SrSiO3 in P-1, K substituting for Sr (site 3 of 3), 1 in 6 by optPBE-vdW (remark: doubtful: it includes the strain energy of another functional's geometry) -> substitution energy 4.54 eV